DFT results

At the hybrid DFT (HSE06) level, an O atom (bonded to 2 Si at 1.74 to 1.75 Å and 1 Al at 2.05 Å; 3.2 Å from the defect's centre; 0.1 Å into the amorphous Al2O3 from the interface) at an O vacancy (charge +2; 2.8 Å into the amorphous Al2O3 from the interface) in a stack of Al₂O₃ on (001) silicon (remark: one small model of the interface; includes a wider rearrangement of the stack) shows an intrinsic-atomic-orbital (IAO) charge of O (ground state) of -0.84 e.